First-principles data

At the r2SCAN level, marcasite-type MnSb$_2$ shows an enthalpy of formation of -0.12 eV per atom. According to r2SCAN, BI$_7$Si (#146) has an enthalpy of formation of -0.28 eV per atom. According to r2SCAN, Hg$_2$Li$_4$O$_3$ (#12) has an enthalpy of formation of -1.45 eV per atom. At the r2SCAN level, O$_4$PdSc$_2$ (#139) shows an enthalpy of formation of -2.57 eV per atom. At the r²SCAN+rVV10 level, CuCoIn2Se5 (P21/c) shows an enthalpy of formation of -0.41 eV per atom. At the r²SCAN+U level, NiWSiO6 (I41/amd) shows an enthalpy of formation of -2.16 eV per atom. According to r2SCAN, NaTiVO5 (P21/c) (no spin) has an enthalpy of formation of -2.80 eV per atom. At the HSE06 level, Cs6MgGe6Si2 (Fmm2) shows an enthalpy of formation of -0.19 eV per atom.